Simulation summary

| formula | space group | system | functional | remark | workfunction [eV] |
|---|---|---|---|---|---|
| Cr3N2 | - | slab cut parallel to the (0001) plane, about 7 Å thick, with O for the outermost N | DFT-HSE06 | - | 5.08 |
| SrZn | Pnma | (001) surface, 15.5 Å film | r2SCAN+D3(BJ)-ATM | - | 2.72 |
| ε-dititanium nitride | #136 | (001) slab, 7.5 Å film | DFT-PBEsol | - | 3.19 |
| TiTaO4 | - | slab cut parallel to the (010) plane, about 11 Å thick (on the ordered crystal's own axes), with S for the outermost O | DFT-r2SCAN | - | 5.23 |
| Ba2Au6ZnGa | R-3m | (11-20) surface, 10.3 Å film | DFT-HSE06 | - | 3.96 |
| MgHf2Ni2 | - | slab cut parallel to the (100) plane, about 7 Å thick (on the ordered crystal's own axes), with Sc for the outermost Hf | DFT-r2SCAN | - | 3.54 |
| CsKAgSb | Ama2 | (110) surface, 7.7 Å film | HISS | - | 2.59 |
| MgIr4 | I4/m | (110) surface, 12.9 Å film | r2SCAN+rVV10 | - | 5.18 |
| hexagonal BaAuSn | #194 | (11-20) slab, 4.7 Å film | r2SCAN+SOC | - | 3.48 |
| BaMg2Au | - | slab cut parallel to the (001) plane, about 13 Å thick (on the ordered crystal's own axes), with In for the outermost Mg | DFT-PBEsol | - | 3.66 |
| tetragonal Fe3Al5 | #123 | (110) slab, 4.1 Å film | DFT-r2SCAN | - | 4.40 |
| cubic RhCoZnAl | #216 | (110) slab, 8.2 Å film | DFT-HSE06 | - | 4.72 |
| ZrAuZn2 | Fm-3m | (110) surface, 6.7 Å film | optB88-vdW | - | 4.43 |
| W2IrRh | I4/mmm | (100) surface, 5.8 Å film | DFT-PBEsol | - | 4.77 |
| NbMoS2Se2 | Cm | sheet, 2 layers | HSE06+D3(BJ) | doubtful | 5.77 |
| rhombohedral Sc4Pd2CuIn | #166 | (10-10) slab, 4.1 Å film | DFT-HSE06 | - | 3.23 |
| orthorhombic AgCu6 | #71 | (010) slab, 8.7 Å film | vdW-DF3-opt1 | - | 4.70 |
| orthorhombic Rb2LiAs | #63 | (010) slab, 20.5 Å film | DFT-PBEsol | doubtful | 2.69 |
| hexagonal SrAl | #194 | (10-10) slab, 11.6 Å film | DFT-r2SCAN | - | 2.73 |
| tetragonal Ta3Ni4 | #139 | (100) slab, 7.8 Å film | DFT-PBEsol | - | 4.16 |
| monoclinic Y2Nb2C3 | #12 | (110) slab, 9.7 Å film | optB86b-vdW | - | 2.72 |
| monoclinic W3Al8 | #12 | (100) slab, 4.5 Å film | DFT (LDA) | - | 4.24 |
| tetragonal LaCuRhGe2 | #119 | (100) slab, 8.4 Å film | DFT-r2SCAN | - | 3.75 |
| monoclinic Nb5V | #12 | (100) slab, 9.7 Å film | r2SCAN+SOC | - | 3.69 |